According to r2SCAN+rVV10, rhombohedral Tl$_4$Pr$_3$DyS$_8$ (R$\bar{3}$m, no. 166) (remark: 4f levels left out) has an E$_{hull}$ of 6 meV per atom, a theoretical density of 6.26 g/cc and a spin-orbit-corrected formation energy per atom of -1.642 eV/atom.